* ordered Sn$_{0.6}$Ge$_{0.4}$S$_{1.4}$Se$_{0.6}$, two-dimensional structure: PBEsol mean distance to the nearest neighbour 2.497 Å, height between the outermost atoms 3.199 Å, lattice constant a 3.598 Å, lattice constant b 31.17 Å, mean distance from Sn to its 6 nearest neighbours 2.591 Å, mean distance from Ge to its 6 nearest neighbours 2.487 Å
* BaAl$_2$P$_2$ (11$\bar{2}$0) surface [P6$_3$/mmc], 7.9-Å-thick slab: PBE mean distance to the nearest neighbour 2.493 Å, distance between the film's outermost nuclei 6.672 Å, shortest distance between two atoms 2.294 Å